- Ga2HfI6 in P2_1/c: r2SCAN+rVV10 mean atomic volume 36.5 A^3/atom
- SrCd2Br6 in P-31m: rev-vdW-DF2 mean atomic volume 31.8 A^3/atom